Relaxed structures from a DFT study of N2H4 adsorbed on Rh(111) precovered with 1.3 hfac per nm²

They can include metastable forms and reference structures, such as a clean host or a free molecule. Learned potentials proposed many of the starting structures, and made any amorphous part.

A slab (C10F12H6N2O4Rh100), relaxed in rev-vdW-DF2 with the first 50 atoms held:
134
Lattice="13.4753 0 0 -6.7377 11.67 0 0 0 25" pbc="T T F"
Rh 0 1.556 6
Rh 2.695 1.556 6
Rh 5.39 1.556 6
Rh 8.085 1.556 6
Rh 10.78 1.556 6
Rh -1.347 3.89 6
Rh 1.348 3.89 6
Rh 4.043 3.89 6
Rh 6.738 3.89 6
Rh 9.433 3.89 6
Rh -2.695 6.224 6
Rh 0 6.224 6
Rh 2.695 6.224 6
Rh 5.39 6.224 6
Rh 8.085 6.224 6
Rh -4.043 8.558 6
Rh -1.347 8.558 6
Rh 1.348 8.558 6
Rh 4.043 8.558 6
Rh 6.738 8.558 6
Rh -5.39 10.892 6
Rh -2.695 10.892 6
Rh 0 10.892 6
Rh 2.695 10.892 6
Rh 5.39 10.892 6
Rh 1.348 0.778 8.2
Rh 4.043 0.778 8.2
Rh 6.738 0.778 8.2
Rh 9.433 0.778 8.2
Rh 12.128 0.778 8.2
Rh 0 3.112 8.2
Rh 2.695 3.112 8.2
Rh 5.39 3.112 8.2
Rh 8.085 3.112 8.2
Rh 10.78 3.112 8.2
Rh -1.347 5.446 8.2
Rh 1.348 5.446 8.2
Rh 4.043 5.446 8.2
Rh 6.738 5.446 8.2
Rh 9.433 5.446 8.2
Rh -2.695 7.78 8.2
Rh 0 7.78 8.2
Rh 2.695 7.78 8.2
Rh 5.39 7.78 8.2
Rh 8.085 7.78 8.2
Rh -4.043 10.114 8.2
Rh -1.347 10.114 8.2
Rh 1.348 10.114 8.2
Rh 4.043 10.114 8.2
Rh 6.738 10.114 8.2
Rh -1.345 2.333 10.347
Rh 1.35 2.337 10.342
Rh 9.423 2.33 10.35
Rh 6.732 6.998 10.348
Rh 4.05 11.664 10.347
Rh 2.697 0.007 10.351
Rh 5.386 0.001 10.409
Rh 4.045 2.341 10.364
Rh 6.714 2.314 10.373
Rh 0.01 4.677 10.353
Rh 2.717 4.672 10.423
Rh 5.384 4.661 10.365
Rh 8.075 4.658 10.351
Rh 10.774 4.67 10.352
Rh -1.349 7.006 10.352
Rh 1.359 7.006 10.377
Rh 4.038 6.978 10.404
Rh 9.4 6.988 10.385
Rh -5.393 9.347 10.366
Rh -2.69 9.344 10.364
Rh 0.022 9.322 10.393
Rh 2.697 9.325 10.363
Rh 5.388 9.331 10.355
Rh 6.731 11.647 10.433
Rh 1.358 11.651 10.39
Rh -0.011 1.589 12.522
Rh 2.656 1.595 12.479
Rh 8.086 1.574 12.519
Rh 10.786 1.617 12.507
Rh -1.344 3.905 12.519
Rh 1.318 3.892 12.523
Rh 6.772 3.864 12.549
Rh 9.453 3.894 12.513
Rh -2.709 6.221 12.519
Rh -0.037 6.221 12.515
Rh 5.411 6.293 12.54
Rh -4.033 8.529 12.498
Rh -1.354 8.546 12.522
Rh 6.763 8.594 12.507
Rh 0.007 10.892 12.524
Rh 5.381 1.554 12.6
Rh 2.692 6.238 12.58
Rh 8.068 6.224 12.604
Rh 4.076 8.569 12.56
Rh -5.378 10.911 12.631
Rh -2.709 10.863 12.591
Rh 5.366 10.921 12.599
Rh 2.699 10.985 12.55
Rh 4.049 3.891 12.758
Rh 1.356 8.584 12.771
O 6.663 5.926 14.259
O 3.951 10.666 14.252
C 6.434 4.562 14.466
C 3.75 9.298 14.475
O 4.905 1.823 14.616
O 2.398 6.561 14.574
N -3.238 10.954 14.634
C 4.971 4.301 14.661
C 2.292 9.007 14.676
N -4.701 10.831 14.68
C 4.334 3.018 14.776
C 1.726 7.689 14.757
H 3.799 0.232 14.948
H 4.427 5.139 15.118
H -4.945 9.909 15.063
H 1.737 9.813 15.172
H -2.801 10.235 15.224
H -5.093 11.564 15.284
F 8.641 4.439 15.407
F -0.219 6.42 15.367
F 5.982 9.172 15.382
F 2.311 1.9 15.467
C 7.353 4.049 15.585
C 4.67 8.857 15.624
F 7.343 2.705 15.698
C 0.525 7.504 15.694
F -0.309 8.581 15.721
C 3.155 2.956 15.755
F 2.399 4.057 15.797
F 4.616 7.541 15.884
F 6.952 4.557 16.783
F 4.331 9.511 16.767
F 3.622 2.716 17.006
F 0.966 7.315 16.961

A slab (C10F12H6N2O4Rh100), relaxed in rev-vdW-DF2 with the first 50 atoms held:
134
Lattice="13.4753 0 0 -6.7377 11.67 0 0 0 25" pbc="T T F"
Rh 0 1.556 6
Rh 2.695 1.556 6
Rh 5.39 1.556 6
Rh 8.085 1.556 6
Rh 10.78 1.556 6
Rh -1.347 3.89 6
Rh 1.348 3.89 6
Rh 4.043 3.89 6
Rh 6.738 3.89 6
Rh 9.433 3.89 6
Rh -2.695 6.224 6
Rh 0 6.224 6
Rh 2.695 6.224 6
Rh 5.39 6.224 6
Rh 8.085 6.224 6
Rh -4.043 8.558 6
Rh -1.347 8.558 6
Rh 1.348 8.558 6
Rh 4.043 8.558 6
Rh 6.738 8.558 6
Rh -5.39 10.892 6
Rh -2.695 10.892 6
Rh 0 10.892 6
Rh 2.695 10.892 6
Rh 5.39 10.892 6
Rh 1.348 0.778 8.2
Rh 4.043 0.778 8.2
Rh 6.738 0.778 8.2
Rh 9.433 0.778 8.2
Rh 12.128 0.778 8.2
Rh 0 3.112 8.2
Rh 2.695 3.112 8.2
Rh 5.39 3.112 8.2
Rh 8.085 3.112 8.2
Rh 10.78 3.112 8.2
Rh -1.347 5.446 8.2
Rh 1.348 5.446 8.2
Rh 4.043 5.446 8.2
Rh 6.738 5.446 8.2
Rh 9.433 5.446 8.2
Rh -2.695 7.78 8.2
Rh 0 7.78 8.2
Rh 2.695 7.78 8.2
Rh 5.39 7.78 8.2
Rh 8.085 7.78 8.2
Rh -4.043 10.114 8.2
Rh -1.347 10.114 8.2
Rh 1.348 10.114 8.2
Rh 4.043 10.114 8.2
Rh 6.738 10.114 8.2
Rh 2.709 0.015 10.344
Rh 6.739 7.002 10.342
Rh 5.384 0.013 10.412
Rh 10.777 0.002 10.366
Rh 1.325 2.327 10.381
Rh 4.048 2.346 10.36
Rh 6.722 2.318 10.383
Rh 9.426 2.322 10.354
Rh 12.114 2.327 10.369
Rh 0.003 4.667 10.354
Rh 2.718 4.662 10.389
Rh 5.386 4.669 10.363
Rh 8.079 4.654 10.357
Rh 10.775 4.66 10.356
Rh -1.353 7.001 10.351
Rh 1.362 7.005 10.359
Rh 4.06 7.026 10.426
Rh 9.405 6.983 10.386
Rh -5.383 9.347 10.359
Rh -2.693 9.347 10.363
Rh 0.002 9.343 10.356
Rh 2.697 9.351 10.38
Rh 5.38 9.357 10.393
Rh -6.726 11.666 10.362
Rh 1.356 11.663 10.38
Rh 2.684 1.602 12.472
Rh 8.082 1.568 12.514
Rh -1.337 3.916 12.524
Rh 1.329 3.908 12.524
Rh 9.463 3.881 12.519
Rh -2.696 6.215 12.523
Rh -0.005 6.225 12.523
Rh 2.686 6.241 12.525
Rh 5.406 6.302 12.543
Rh -4.021 8.519 12.499
Rh -1.339 8.538 12.52
Rh 1.318 8.542 12.523
Rh 6.777 8.573 12.498
Rh 0.003 10.88 12.527
Rh 5.481 10.879 12.509
Rh 0.01 1.542 12.569
Rh 5.381 1.564 12.611
Rh 10.787 1.591 12.628
Rh 6.771 3.869 12.558
Rh 8.078 6.219 12.606
Rh 4.052 8.601 12.615
Rh -5.314 10.886 12.581
Rh -2.689 10.863 12.605
Rh 2.667 10.917 12.714
Rh 4.043 3.919 12.751
O 12.514 0.27 14.302
O 6.643 5.945 14.255
C 11.298 0.861 14.54
C 6.415 4.581 14.467
O 4.859 1.857 14.628
O 4.15 9.357 14.552
N -4.743 10.885 14.644
N -3.279 10.998 14.643
C 10.074 0.037 14.664
C 4.952 4.332 14.655
C 3.186 10.261 14.704
C 4.298 3.058 14.77
H 3.757 0.279 14.947
H 9.256 0.583 15.143
H 4.428 5.175 15.123
H -5.009 9.983 15.056
H -5.169 11.648 15.188
F 1.625 8.521 15.298
H -2.867 10.287 15.259
F -1.02 2.775 15.425
F 2.256 1.982 15.476
F 8.569 4.576 15.498
C 7.314 4.085 15.607
C 2.061 9.764 15.631
C 11.454 1.893 15.665
F 7.391 2.736 15.668
C 3.103 3.037 15.733
F 2.355 4.153 15.715
F 0.973 10.58 15.655
F 10.326 2.595 15.889
F 11.771 1.254 16.827
F 6.826 4.51 16.806
F 2.527 9.687 16.901
F 3.546 2.854 17

A slab (C10F12H6N2O4Rh100), relaxed in rev-vdW-DF2 with the first 50 atoms held:
134
Lattice="13.4753 0 0 -6.7377 11.67 0 0 0 25" pbc="T T F"
Rh 0 1.556 6
Rh 2.695 1.556 6
Rh 5.39 1.556 6
Rh 8.085 1.556 6
Rh 10.78 1.556 6
Rh -1.347 3.89 6
Rh 1.348 3.89 6
Rh 4.043 3.89 6
Rh 6.738 3.89 6
Rh 9.433 3.89 6
Rh -2.695 6.224 6
Rh 0 6.224 6
Rh 2.695 6.224 6
Rh 5.39 6.224 6
Rh 8.085 6.224 6
Rh -4.043 8.558 6
Rh -1.347 8.558 6
Rh 1.348 8.558 6
Rh 4.043 8.558 6
Rh 6.738 8.558 6
Rh -5.39 10.892 6
Rh -2.695 10.892 6
Rh 0 10.892 6
Rh 2.695 10.892 6
Rh 5.39 10.892 6
Rh 1.348 0.778 8.2
Rh 4.043 0.778 8.2
Rh 6.738 0.778 8.2
Rh 9.433 0.778 8.2
Rh 12.128 0.778 8.2
Rh 0 3.112 8.2
Rh 2.695 3.112 8.2
Rh 5.39 3.112 8.2
Rh 8.085 3.112 8.2
Rh 10.78 3.112 8.2
Rh -1.347 5.446 8.2
Rh 1.348 5.446 8.2
Rh 4.043 5.446 8.2
Rh 6.738 5.446 8.2
Rh 9.433 5.446 8.2
Rh -2.695 7.78 8.2
Rh 0 7.78 8.2
Rh 2.695 7.78 8.2
Rh 5.39 7.78 8.2
Rh 8.085 7.78 8.2
Rh -4.043 10.114 8.2
Rh -1.347 10.114 8.2
Rh 1.348 10.114 8.2
Rh 4.043 10.114 8.2
Rh 6.738 10.114 8.2
Rh 2.7 0.004 10.349
Rh 10.779 0.008 10.348
Rh 4.043 2.33 10.35
Rh 5.383 4.662 10.347
Rh 2.694 9.339 10.346
Rh 8.08 9.336 10.349
Rh -0.001 0.013 10.368
Rh 8.083 0.009 10.373
Rh -1.337 2.333 10.377
Rh 6.741 2.326 10.364
Rh 9.41 2.323 10.397
Rh 1.346 2.351 10.396
Rh 2.702 4.642 10.413
Rh 0.01 4.672 10.372
Rh 8.068 4.654 10.387
Rh 10.779 4.658 10.357
Rh -4.033 6.999 10.352
Rh -1.317 6.986 10.392
Rh 1.349 6.994 10.362
Rh 4.037 6.995 10.352
Rh 6.733 7.003 10.356
Rh -2.681 9.33 10.357
Rh 0.017 9.335 10.411
Rh 5.363 9.327 10.395
Rh -1.324 11.656 10.368
Rh 2.69 1.528 12.501
Rh 5.346 1.535 12.544
Rh 10.787 1.573 12.522
Rh -1.38 3.898 12.512
Rh 9.427 3.911 12.529
Rh 6.742 3.974 12.548
Rh -2.706 6.235 12.529
Rh 5.416 6.274 12.509
Rh 8.107 6.257 12.525
Rh -4.048 8.562 12.525
Rh -1.366 8.554 12.524
Rh 1.358 8.632 12.536
Rh 6.741 8.571 12.525
Rh -5.382 10.877 12.512
Rh -2.715 10.883 12.523
Rh 2.728 10.943 12.501
Rh 5.399 10.905 12.517
Rh 1.361 3.898 12.581
Rh 4.078 3.899 12.584
Rh 2.733 6.225 12.551
Rh 4.029 8.584 12.599
Rh -0.022 10.902 12.584
Rh -0.001 1.539 12.653
Rh 8.066 1.58 12.776
Rh 0.01 6.239 12.767
O 5.46 3.624 14.243
O 2.616 8.307 14.24
C 5.653 2.257 14.458
C 2.408 6.943 14.469
O 1.015 4.211 14.596
O 0.315 11.18 14.572
C 7.106 1.965 14.677
C 0.949 6.665 14.671
C 7.682 0.654 14.778
N 0.184 1.548 14.752
C 0.359 5.36 14.763
H 1.038 1.028 14.992
H 0.362 2.542 15.005
H 7.648 2.774 15.181
H 0.399 7.484 15.152
H 12.385 0.087 15.255
F 3.416 2.171 15.347
F 4.642 6.779 15.34
H 11.78 1.615 15.425
F -1.591 4.111 15.393
F 2.965 11.163 15.374
N 12.611 1.037 15.581
C 4.705 1.776 15.569
C 3.341 6.477 15.6
F 4.694 0.438 15.714
C 8.863 0.495 15.743
C -0.839 5.213 15.708
F -1.663 6.278 15.715
F 3.264 5.158 15.838
F 9.611 1.63 15.856
F 5.073 2.313 16.76
F 3.015 7.122 16.753
F 8.405 0.196 16.976
F -0.397 5.023 16.973
